Q: What does HLE17 give for potassium hydrosulfide [Pmm2, #25]?
A: The CBM effective mass is 0.53 m0.